ωB97X-D3(BJ) run on saddle point for the gas-phase Sn(CH3)4 + CH3SH → Sn(CH3S)(CH3)3 + CH4 protonolysis reaction, singlet-state reaction finished: interatomic distance R(Sn-C) of the cleaving bond = 2.41 Å, Mayer bond order of the breaking Sn–C bond = 0.54, interatomic distance R(H-S) of the cleaving bond = 1.70 Å, Mayer bond order of the breaking H–S bond = 0.46, length of the forming Sn–S bond = 2.83 Å, Mayer bond order of the forming Sn-S bond = 0.43